r2SCAN gives the O-site N dopant in low-density a-InGaZnO₄ (5.53 g/cc) (charge 0, with N bonded to Zn at 1.99 Å, In at 2.18 Å, In at 2.41 Å, In at 2.48 Å) (remark: a learned potential made the glass) a Bader charge on that N atom of -1.17 e.